Simulation summary

- monoclinic BiZn3O3F5 in #11, (20-1) surface: r2SCAN+rVV10 ionisation potential from a semi-local functional 8.10 eV, electron affinity E_ea calculated with a semilocal XC functional 7.32 eV